First-principles data

Ta (Im-3m), O hopping between interstitial positions, bcc
functional: r²SCAN
energy barrier for three-dimensional migration: 1.08 eV

(001) Ag2Cu2TeO6 surface (C2/m), top layer a half-occupied layer of Ag, then 2 O
functional: r²SCAN
mean in-plane tensile surface stress: -0.4 N/m

Ba(PF6)F (P-1), point defect Y_Ba, at the allowed chemical potentials that minimize its formation energy
functional: r2SCAN with HSE06 band edges
formation energy in the +1 charge state with the Fermi level at the valence band maximum: -3.30 eV
formation energy in the 0 charge state with the Fermi level at the valence band maximum: 2.82 eV
formation energy in the -1 charge state with the Fermi level at the valence band maximum: 7.75 eV

Sc5Hf3N8 (R-3m), point defect V_N (q = 0), 6c site (0, 0, 0.25), under N-rich conditions
functional: r²SCAN
energy of formation: 4.53 eV